First-principles data

We ran r2SCAN with HSE06's shift on a-GeSe (atomic ratio Ge:Se = 20:80) (remark: a learned potential made the glass; this method failed a lab check: Tauc gap, between like materials) and found that its theoretical Tauc gap is 1.738 eV. When a-As–Se–S (6 at.% As, 68 at.% Se and 26 at.% S) is calculated with r2SCAN with HSE06's shift (remark: a learned potential made the glass; this method failed a lab check: Tauc gap, between like materials), the theoretical Tauc gap is 1.595 eV. We ran r2SCAN with HSE06's shift on a-HfLuO$_{x}$ (Hf:Lu = 91:9) (remark: a learned potential made the glass) and found that its theoretical Tauc gap is 5.522 eV and its refractive index at 633 nm is 2.084. We ran r2SCAN with HSE06's shift on a-TaHfNbO$_{x}$ (Ta:Hf:Nb = 70:22:8) (remark: a learned potential made the glass) and found that its theoretical Tauc gap is 4.637 eV and its refractive index at 633 nm is 2.098. When amorphous Si60Y23Zr17 oxynitride with 29% N is calculated with r2SCAN with HSE06's shift (remark: a learned potential made the glass), the theoretical Tauc gap is 4.236 eV and the refractive index at 633 nm is 1.917. When a-SiNaTiO$_{x}$ (Si:Na:Ti = 52:31:17) is calculated with r2SCAN with HSE06's shift (remark: a learned potential made the glass), the theoretical Tauc gap is 4.597 eV and the refractive index at 633 nm is 1.597. When a-Si–As–Te (23 at.% Si, 26 at.% As and 51 at.% Te) is calculated with r2SCAN with HSE06's shift (remark: a learned potential made the glass; this method failed a lab check: Tauc gap, between like materials), the theoretical Tauc gap is 0.943 eV. When amorphous Ge26Sb17Se57 is calculated with r2SCAN with HSE06's shift (remark: a learned potential made the glass; this method failed a lab check: Tauc gap, between like materials), the theoretical Tauc gap is 1.312 eV. When a-SiAlMgO$_{x}$ (Si:Al:Mg = 57:27:16) is calculated with r2SCAN with HSE06's shift (remark: a learned potential made the glass), the theoretical Tauc gap is 6.185 eV and the refractive index at 633 nm is 1.554. When a-SiSrO$_{x}$ (Si:Sr = 87:13) is calculated with r2SCAN with HSE06's shift (remark: a learned potential made the glass), the theoretical Tauc gap is 6.821 eV and the refractive index at 633 nm is 1.515. We ran r2SCAN with HSE06's shift on amorphous Al56Sr27Si17 oxide (remark: a learned potential made the glass) and found that its theoretical Tauc gap is 5.759 eV and its refractive index at 633 nm is 1.643. When a-HfYO$_{x}$ (Hf:Y = 85:15) is calculated with r2SCAN with HSE06's shift (remark: a learned potential made the glass), the theoretical Tauc gap is 5.431 eV and the refractive index at 633 nm is 2.080. When a-Ga–Sb–Se (12 at.% Ga, 38 at.% Sb and 50 at.% Se) is calculated with r2SCAN with HSE06's shift (remark: a learned potential made the glass; this method failed a lab check: Tauc gap, between like materials), the theoretical Tauc gap is 1.045 eV. We ran r2SCAN with HSE06's shift on a-Ge–As–Te (20 at.% Ge, 19 at.% As and 61 at.% Te) (remark: a learned potential made the glass; this method failed a lab check: Tauc gap, between like materials) and found that its theoretical Tauc gap is 0.562 eV. When a-SnMgO$_{x}$ (Sn:Mg = 72:28) is calculated with r2SCAN with HSE06's shift (remark: a learned potential made the glass), the theoretical Tauc gap is 2.683 eV and the refractive index at 633 nm is 1.968. When a-SiZnBO$_{x}$ (Si:Zn:B = 36:34:30) is calculated with r2SCAN with HSE06's shift (remark: a learned potential made the glass), the theoretical Tauc gap is 4.796 eV and the refractive index at 633 nm is 1.602. We ran r2SCAN with HSE06's shift on a-B-Al-Si-Ca-O-N (cation ratio B:Al:Si:Ca = 42:28:16:14, N/(N+O) = 0.11) (remark: a learned potential made the glass) and found that its theoretical Tauc gap is 5.886 eV and its refractive index at 633 nm is 1.611. We ran r2SCAN with HSE06's shift on a-Si-B-O-N (cation ratio Si:B = 90:10, N/(N+O) = 0.81) (remark: a learned potential made the glass) and found that its theoretical Tauc gap is 4.441 eV and its refractive index at 633 nm is 1.953. We ran r2SCAN with HSE06's shift on a-BSiAlO$_{x}$ (B:Si:Al = 65:24:11) (remark: a learned potential made the glass) and found that its theoretical Tauc gap is 7.650 eV and its refractive index at 633 nm is 1.478. When amorphous Sn55In24Hf14Zn7 oxide is calculated with r2SCAN with HSE06's shift (remark: a learned potential made the glass), the theoretical Tauc gap is 2.725 eV and the refractive index at 633 nm is 2.052. We ran r2SCAN with HSE06's shift on amorphous Ge23S77 (remark: a learned potential made the glass; this method failed a lab check: Tauc gap, between like materials) and found that its theoretical Tauc gap is 2.541 eV. When amorphous Hf55Si37Zr8 oxide is calculated with r2SCAN with HSE06's shift (remark: a learned potential made the glass), the theoretical Tauc gap is 5.808 eV and the refractive index at 633 nm is 1.841. When a-TaZrO$_{x}$ (Ta:Zr = 86:14) is calculated with r2SCAN with HSE06's shift (remark: a learned potential made the glass), the theoretical Tauc gap is 4.705 eV and the refractive index at 633 nm is 2.117. We ran r2SCAN with HSE06's shift on a-TaNbZrLaO$_{x}$ (Ta:Nb:Zr:La = 66:18:11:5) (remark: a learned potential made the glass) and found that its theoretical Tauc gap is 4.477 eV and its refractive index at 633 nm is 2.108.